[HSE06 on r²SCAN geometries] a-InGaZnO4 obtained at a quenching rate of 270 K ps⁻¹, O atom (bonded to 2 In, 1 Ga and 1 Zn; 3.86 Å from the defect) at interstitial H (charge +1; as a hydroxyl; nearest metals Zn at 2.3 Å, In at 2.5 Å, Zn at 2.8 Å, In at 2.9 Å and Zn at 3.1 Å) (remark: such values missed their lab check; a learned potential made the glass): C_Q(¹⁷O) = 3.09 MHz